{"compound": "rhombohedral Ce6SiO12", "space_group": "R-3", "method": "r²SCAN", "mean surface energy of the equilibrium shape [J/m²]": 0.62, "share of the equilibrium shape on its main form of face [%]": 61, "flatness of the equilibrium shape": 1, "elongation of the equilibrium shape": 1.38, "sphericity of the equilibrium shape": 0.88, "formation energy of a 5 nm particle [eV per atom]": -3.467}
{"compound": "KVN2", "space_group": "C2/c", "method": "r²SCAN", "mean surface energy of the equilibrium shape [J/m²]": 0.50, "share of the equilibrium shape on its main form of face [%]": 68, "flatness of the equilibrium shape": 4.88, "elongation of the equilibrium shape": 1.21, "sphericity of the equilibrium shape": 0.61, "formation energy of a 5 nm particle [eV per atom]": -0.824}
{"compound": "ScWMo2", "space_group": "P4/nmm", "method": "r²SCAN", "mean surface energy of the equilibrium shape [J/m²]": 1.55, "share of the equilibrium shape on its main form of face [%]": 58, "flatness of the equilibrium shape": 2.8, "elongation of the equilibrium shape": 1, "sphericity of the equilibrium shape": 0.77, "formation energy of a 5 nm particle [eV per atom]": 0.282}
{"compound": "trigonal Zr12Hg2N11", "space_group": "P-3m1", "method": "r²SCAN", "mean surface energy of the equilibrium shape [J/m²]": 1.30, "share of the equilibrium shape on its main form of face [%]": 49, "flatness of the equilibrium shape": 1.86, "elongation of the equilibrium shape": 1, "sphericity of the equilibrium shape": 0.80, "formation energy of a 5 nm particle [eV per atom]": -1.565}